Simulation summary

Cs2ThI6 [P-3m1], (10-10) surface, 7.2 Å film by r²SCAN => calculated electronic band gap 3.50 eV